DFT results

formula; space group; functional; result; measured
InSCl; R3m; r²SCAN; "effective electron mass mn* in the direction of lowest mass 0.51 m₀; effective electron mass mn* in the direction of largest mass 0.75 m₀; m*_DOS,e 1.24 m₀; energy of the next band above the CBM at the same k-point, relative to the CBM 2.83 eV; smallest splitting between the lowest and next conduction bands near the conduction band minimum 2.22 eV; minimum eigenvalue of the hole effective-mass tensor 0.97 m₀"; -
HgBr; P-3m1; r²SCAN+rVV10; "effective electron mass mn* in the direction of lowest mass 0.17 m₀; effective electron mass mn* in the direction of largest mass 0.27 m₀; m*_DOS,e 0.22 m₀; energy of the next band above the CBM at the same k-point, relative to the CBM 3.56 eV; smallest splitting between the lowest and next conduction bands near the conduction band minimum 3.43 eV; minimum eigenvalue of the hole effective-mass tensor 0.36 m₀"; -
zinc-blende GaAs; F-43m; a calculation of effective masses (r²SCAN on HSE06's structure, without spin-orbit coupling); "effective electron mass mn* in the direction of lowest mass 0.06 m₀; effective electron mass mn* in the direction of largest mass 0.06 m₀; m*_DOS,e 0.05 m₀; energy of the next band above the CBM at the same k-point, relative to the CBM 3.14 eV; smallest splitting between the lowest and next conduction bands near the conduction band minimum 3.02 eV; average effective mass of holes 0.36 m₀"; electron mass 0.067 m_e (zinc blende, 0 K), hole mass 0.5 m_e (averaged)
Tl2TiO3; Cmcm; r²SCAN; "effective electron mass mn* in the direction of lowest mass 0.26 m₀; effective electron mass mn* in the direction of largest mass 0.68 m₀; m*_DOS,e 0.43 m₀; energy of the next band above the CBM at the same k-point, relative to the CBM 1.27 eV; smallest splitting between the lowest and next conduction bands near the conduction band minimum 1.18 eV; minimum eigenvalue of the hole effective-mass tensor 0.88 m₀"; -
YP12I3; P-1; r²SCAN+rVV10; "effective electron mass mn* in the direction of lowest mass 0.17 m₀; effective electron mass mn* in the direction of largest mass 1.24 m₀; m*_DOS,e 0.44 m₀; energy of the next band above the CBM at the same k-point, relative to the CBM 0.20 eV; smallest splitting between the lowest and next conduction bands near the conduction band minimum 0.10 eV; abs(Ec↑ − Ec↓) 0.00 eV"; -
3R-GaSe; -; r²SCAN; "effective electron mass mn* in the direction of lowest mass 0.15 m₀; effective electron mass mn* in the direction of largest mass 0.22 m₀; m*_DOS,e 0.16 m₀; energy of the next band above the CBM at the same k-point, relative to the CBM 1.23 eV; smallest splitting between the lowest and next conduction bands near the conduction band minimum 1.17 eV; minimum eigenvalue of the hole effective-mass tensor 0.20 m₀"; GaSe (phase not stated): electron mass 1.6 m_e (along c), hole mass 0.5 m_e (density-of-states, approximate value, p-type, Hall constant)
RbAu; Pm-3m; PBE; "effective electron mass mn* in the direction of lowest mass 0.27 m₀; effective electron mass mn* in the direction of largest mass 0.27 m₀; m*_DOS,e 0.70 m₀; energy of the next band above the CBM at the same k-point, relative to the CBM 4.34 eV; smallest splitting between the lowest and next conduction bands near the conduction band minimum 4.20 eV; minimum eigenvalue of the hole effective-mass tensor 0.23 m₀"; -
CaY2Te2Br4; C2/m; r²SCAN; "effective electron mass mn* in the direction of lowest mass 0.68 m₀; effective electron mass mn* in the direction of largest mass 1.75 m₀; m*_DOS,e 2.26 m₀; energy of the next band above the CBM at the same k-point, relative to the CBM 0.42 eV; smallest splitting between the lowest and next conduction bands near the conduction band minimum 0.18 eV; minimum eigenvalue of the hole effective-mass tensor 0.29 m₀"; -
sulvanite-type Cu3TaS4; -; r²SCAN; "effective electron mass mn* in the direction of lowest mass 1.264 m₀; effective electron mass mn* in the direction of largest mass 1.264 m₀; m*_DOS,e 2.948 m₀; energy of the next band above the CBM at the same k-point, relative to the CBM 0.67 eV; minimum eigenvalue of the hole effective-mass tensor 0.988 m₀; highest hole effective mass in any crystal direction 0.988 m₀"; -
Ca2TiO4; Pmc21; r²SCAN; "effective electron mass mn* in the direction of lowest mass 0.54 m₀; m*_DOS,e 2.10 m₀; energy of the next band above the CBM at the same k-point, relative to the CBM 0.02 eV; smallest splitting between the lowest and next conduction bands near the conduction band minimum 0.00 eV; abs(Ec↑ − Ec↓) 0.00 eV; minimum eigenvalue of the hole effective-mass tensor 5.76 m₀"; -
RbTaO3; Pm-3m; r²SCAN; "effective electron mass mn* in the direction of lowest mass 0.462 m₀; effective electron mass mn* in the direction of largest mass 0.462 m₀; m*_DOS,e 1.775 m₀; energy of the next band above the CBM at the same k-point, relative to the CBM 0.00 eV; minimum eigenvalue of the hole effective-mass tensor 2.099 m₀; highest hole effective mass in any crystal direction 2.099 m₀"; -
LaMg2I7; C2/m; r²SCAN+rVV10; "effective electron mass mn* in the direction of lowest mass 0.83 m₀; m*_DOS,e 1.62 m₀; energy of the next band above the CBM at the same k-point, relative to the CBM 0.13 eV; smallest splitting between the lowest and next conduction bands near the conduction band minimum 0.12 eV; abs(Ec↑ − Ec↓) 0.00 eV; minimum eigenvalue of the hole effective-mass tensor 0.89 m₀"; -